Simulation summary

r2SCAN run on Σ21 (4-21)[11-2] symmetric tilt grain boundary in fcc Ag finished: d_min(Ag-Ag) = 2.65 Å
r2SCAN run on Ag in fcc Cu (at the Σ3 (112)[1-10] STGB), substitutional at Cu site, 6.39 solute atoms/nm² (remark: the solute changed the boundary's structure) finished: d_min(Ag-Ag) = 2.53 Å, shortest Ag–Cu interatomic distance = 2.54 Å, q_Bader(Ag solute) = -0.06 e, change in grain boundary normal expansion with respect to the clean boundary = 0.29 Å